{"formula": "rhombohedral LaAlO₃", "case": "interstitial Ru (Ruᵢ)", "xc": "DD-RSH-CAM", "remark": "a lower state may be missing; less sure for a partly filled d or f shell; r2SCAN misplaces the host's 4f levels; the host's gap may be too wide; this method missed its lab check", "ε(+/0) − Ev [eV]": 3.77, "donor ionization energy (+/0) [eV]": 2.65}
{"formula": "SiCl₃I(ads) → SiCl₃(ads) + I(ads) on C54-TiSi₂(131) (Si/Ti termination, a < b < c)", "xc": "RPBE//rev-vdW-DF2", "remark": "not checked against measurements; an adsorbate has partly split", "ΔE_rxn (species adsorbed separately) [eV]": -1.38}